First-principles data

DFT (r2SCAN) run on interfacial B in the Ru(0001)/Ti-TiN(111) coincidence interface (Ti-terminated TiN), one solute atom per 1.01 nm², with TiN strained 0.3% and 0.3% to fit a 16:13 surface-cell match at 13.9° rotation (remark: not checked against measurements; an idealized interface, with no sites tried inside the TiN; the conductor would break within itself first) finished: EFS^seg, bulk Ru interstitial site to TiN fracture surface (negative if bound) = -0.28 eV
DFT (r2SCAN) run on carbon impurity at the (11-22)[1-100] symmetric tilt boundary in hexagonal close-packed ruthenium, 0.95 nm² per solute atom (remark: not checked against measurements; the host has moments that may be an artifact) finished: energy change on moving the solute from an interstitial site in bulk Ru to its most stable site on either fracture surface = -1.77 eV